DFT results

Compound, Case, Method, "d(C_ads–Ru_surf), shortest [Å]", Maximum C-C bond length within the adsorbate [Å]
cyclo[C(CHCH3)CHCHCHCHCH] adsorbed on Ru(0001) precovered with 2.0 CN per nm², in-plane cell area 1.02 nm², rev-vdW-DF2, 2.16, 1.51